DFT results

Calculations on Mn4SnSe2Te3 in I-4m2 with MACE-MPA-0 (machine-learned potential) yield a ΔE_f of -0.24 eV per atom.

With HSE06, we obtain for Nb10V in C2/m (remark: doubtful: the cells may differ in a second way, such as a distortion that only some of them made, so their differences needn't come from the stated change) a density of states N(E) averaged over approximately E_F ± 0.4 eV of 1.051 states/eV per atom.

Calculations on Cu5Ni3 in P4mm with rSCAN (remark: doubtful: it includes the strain energy of another functional's geometry) yield a ΔE_f of 0.04 eV per atom.

With HSE06, we obtain for Pb3SeTe2 in P-3m1 a calculated lowest direct bandgap of 1.085 eV.